Simulation summary

compound  symmetry  theory  remark  result
LuNdO3  Pnma  HSE06 hybrid DFT  without spin-orbit coupling  electron Fermi-surface complexity factor calculated with the HSE06 hybrid functional 0.9; smallest principal electron effective mass (HSE06) 0.45 m0; largest principal electron effective mass (HSE06) 0.62 m0; minimum vertical separation between the two lowest conduction bands near the CBM (HSE06) 0.55 eV; assured electron Fermi-surface complexity factor Nv*K* at the HSE06 level 0.9; assured HSE06 electron DOS effective mass 0.49 m0
Be2GeSiN4  Pmn21  HSE06 hybrid DFT  -  electron Fermi-surface complexity factor calculated with the HSE06 hybrid functional 1.1; smallest principal electron effective mass (HSE06) 0.28 m0; largest principal electron effective mass (HSE06) 0.60 m0; minimum vertical separation between the two lowest conduction bands near the CBM (HSE06) 0.63 eV; assured electron Fermi-surface complexity factor Nv*K* at the HSE06 level 1; assured HSE06 electron DOS effective mass 0.41 m0
Ti2SrO5  Pnma  HSE06 hybrid DFT  -  electron Fermi-surface complexity factor calculated with the HSE06 hybrid functional 1.3; smallest principal electron effective mass (HSE06) 1.11 m0; largest principal electron effective mass (HSE06) 5.50 m0; minimum vertical separation between the two lowest conduction bands near the CBM (HSE06) 0.00 eV; assured electron Fermi-surface complexity factor Nv*K* at the HSE06 level 1.3; assured HSE06 electron DOS effective mass 2.34 m0
ordered Hg0.5Cd0.5O  C2/m  HSE06 hybrid DFT  -  electron Fermi-surface complexity factor calculated with the HSE06 hybrid functional 1.1; smallest principal electron effective mass (HSE06) 0.24 m0; largest principal electron effective mass (HSE06) 0.54 m0; assured electron Fermi-surface complexity factor Nv*K* at the HSE06 level 1.1; assured HSE06 electron DOS effective mass 0.38 m0; smallest vertical energy difference, up to 5 eV, between the electron band and the next band near the conduction band edge in HSE06 4.05 eV
ZnBa2O3  C2/c  HSE06 hybrid DFT  -  electron Fermi-surface complexity factor calculated with the HSE06 hybrid functional 1; smallest principal electron effective mass (HSE06) 0.34 m0; largest principal electron effective mass (HSE06) 0.42 m0; minimum vertical separation between the two lowest conduction bands near the CBM (HSE06) 0.64 eV; assured electron Fermi-surface complexity factor Nv*K* at the HSE06 level 1; assured HSE06 electron DOS effective mass 0.37 m0
Zr6Bi7PrO24  P1  HSE06 hybrid DFT  without spin-orbit coupling  electron Fermi-surface complexity factor calculated with the HSE06 hybrid functional 1.2; smallest principal electron effective mass (HSE06) 0.46 m0; largest principal electron effective mass (HSE06) 3.65 m0; minimum vertical separation between the two lowest conduction bands near the CBM (HSE06) 0.37 eV; assured electron Fermi-surface complexity factor Nv*K* at the HSE06 level 1.2; assured HSE06 electron DOS effective mass 0.74 m0
Sn2Dy2O7  Fd-3m  HSE06 hybrid DFT  without spin-orbit coupling  electron Fermi-surface complexity factor calculated with the HSE06 hybrid functional 1; smallest principal electron effective mass (HSE06) 0.35 m0; largest principal electron effective mass (HSE06) 0.35 m0; minimum vertical separation between the two lowest conduction bands near the CBM (HSE06) 1.82 eV; assured electron Fermi-surface complexity factor Nv*K* at the HSE06 level 1; assured HSE06 electron DOS effective mass 0.35 m0
hexagonal BaTiO3  P63/mmc  HSE06 hybrid DFT  -  electron Fermi-surface complexity factor calculated with the HSE06 hybrid functional 0.9; smallest principal electron effective mass (HSE06) 0.74 m0; largest principal electron effective mass (HSE06) 0.84 m0; minimum vertical separation between the two lowest conduction bands near the CBM (HSE06) 0.19 eV; assured electron Fermi-surface complexity factor Nv*K* at the HSE06 level 0.9; assured HSE06 electron DOS effective mass 0.72 m0
GaV3O9  P21/m  HSE06 hybrid DFT  -  electron Fermi-surface complexity factor calculated with the HSE06 hybrid functional 2.2; smallest principal electron effective mass (HSE06) 0.47 m0; largest principal electron effective mass (HSE06) 7.68 m0; minimum vertical separation between the two lowest conduction bands near the CBM (HSE06) 0.24 eV; assured electron Fermi-surface complexity factor Nv*K* at the HSE06 level 1.9; assured HSE06 electron DOS effective mass 1.68 m0
PbSb2O6-type CaSb2O6  P-31m  HSE06 hybrid DFT  -  electron Fermi-surface complexity factor calculated with the HSE06 hybrid functional 1; smallest principal electron effective mass (HSE06) 0.37 m0; largest principal electron effective mass (HSE06) 0.54 m0; assured electron Fermi-surface complexity factor Nv*K* at the HSE06 level 1; assured HSE06 electron DOS effective mass 0.41 m0; smallest vertical energy difference, up to 5 eV, between the electron band and the next band near the conduction band edge in HSE06 3.11 eV
CaB2C6  Fmm2  HSE06 hybrid DFT  -  electron Fermi-surface complexity factor calculated with the HSE06 hybrid functional 3; smallest principal electron effective mass (HSE06) 0.19 m0; largest principal electron effective mass (HSE06) 1.32 m0; minimum vertical separation between the two lowest conduction bands near the CBM (HSE06) 0.41 eV; assured electron Fermi-surface complexity factor Nv*K* at the HSE06 level 3; assured HSE06 electron DOS effective mass 0.54 m0
thortveitite-type In2Si2O7  -  HSE06 hybrid DFT  -  electron Fermi-surface complexity factor calculated with the HSE06 hybrid functional 1; smallest principal electron effective mass (HSE06) 0.37 m0; largest principal electron effective mass (HSE06) 0.43 m0; assured electron Fermi-surface complexity factor Nv*K* at the HSE06 level 1; assured HSE06 electron DOS effective mass 0.38 m0; smallest vertical energy difference, up to 5 eV, between the electron band and the next band near the conduction band edge in HSE06 3.52 eV
Zn2GeO4  Pnma  HSE06 hybrid DFT  -  electron Fermi-surface complexity factor calculated with the HSE06 hybrid functional 1; smallest principal electron effective mass (HSE06) 0.33 m0; largest principal electron effective mass (HSE06) 0.34 m0; minimum vertical separation between the two lowest conduction bands near the CBM (HSE06) 1.86 eV; assured electron Fermi-surface complexity factor Nv*K* at the HSE06 level 1; assured HSE06 electron DOS effective mass 0.33 m0
BiTlO3  R3c  HSE06 hybrid DFT  -  electron Fermi-surface complexity factor calculated with the HSE06 hybrid functional 2.8; smallest principal electron effective mass (HSE06) 0.87 m0; largest principal electron effective mass (HSE06) 3.06 m0; minimum vertical separation between the two lowest conduction bands near the CBM (HSE06) 1.26 eV; assured electron Fermi-surface complexity factor Nv*K* at the HSE06 level 2.8; assured HSE06 electron DOS effective mass 3.27 m0
W2InCuO8  C2/c  HSE06 hybrid DFT  -  electron Fermi-surface complexity factor calculated with the HSE06 hybrid functional 2.9; smallest principal electron effective mass (HSE06) 1.13 m0; largest principal electron effective mass (HSE06) 7.69 m0; minimum vertical separation between the two lowest conduction bands near the CBM (HSE06) 0.28 eV; assured electron Fermi-surface complexity factor Nv*K* at the HSE06 level 2.9; assured HSE06 electron DOS effective mass 4.05 m0
ThSrN2  R-3m  HSE06 hybrid DFT  -  electron Fermi-surface complexity factor calculated with the HSE06 hybrid functional 3.8; smallest principal electron effective mass (HSE06) 0.40 m0; largest principal electron effective mass (HSE06) 0.45 m0; assured electron Fermi-surface complexity factor Nv*K* at the HSE06 level 3.8; assured HSE06 electron DOS effective mass 1.05 m0; smallest vertical energy difference, up to 5 eV, between the electron band and the next band near the conduction band edge in HSE06 3.23 eV